| compound | space group | functional | result |
|---|---|---|---|
| Pt$_{2}$FeHf | I4/mmm, tetragonal | r2SCAN | Hf-site μ$_{spin}$ magnitude (incl. SOC) 0.16 Bohr magnetons; Fe-site μ$_{spin}$ magnitude (incl. SOC) 2.98 Bohr magnetons; net spin moment μ$_{S}$ from a spin-orbit calculation 2.83 μB per formula unit |
| Cd$_{3}$YbO$_{4}$ | Cmmm, orthorhombic | r2SCAN | Yb-site μ$_{spin}$ magnitude (incl. SOC) 0.31 Bohr magnetons; net spin moment μ$_{S}$ from a spin-orbit calculation 0.32 μB per formula unit |
| PaMn$_{2}$K$_{3}$Se$_{6}$ | C2/m, monoclinic | r²SCAN+rVV10 | Mn-site μ$_{spin}$ magnitude (incl. SOC) 4.44 Bohr magnetons |
| InMnIBr$_{2}$ | P2$_{1}$/m, monoclinic | r²SCAN+U+rVV10 | Mn-site μ$_{spin}$ magnitude (incl. SOC) 4.42 Bohr magnetons |
| CoCuSb | P4/nmm | r2SCAN | Co-site μ$_{spin}$ magnitude (incl. SOC) 1.55 Bohr magnetons; net spin moment μ$_{S}$ from a spin-orbit calculation 1.42 μB per formula unit |
| Mo$_{2}$NpLi$_{2}$O$_{10}$ | P-1, triclinic | r²SCAN+U | Np-site μ$_{spin}$ magnitude (incl. SOC) 0.74 Bohr magnetons; net spin moment μ$_{S}$ from a spin-orbit calculation 0.93 μB per formula unit |
| Rb3TlNp2S6 | C2/m | r²SCAN+rVV10 | Np-site μ$_{spin}$ magnitude (incl. SOC) 2.70 Bohr magnetons |
| Nb$_{6}$HI$_{11}$ | Pccn, orthorhombic | r²SCAN+rVV10 | Nb-site μ$_{spin}$ magnitude (incl. SOC) 0.31 Bohr magnetons |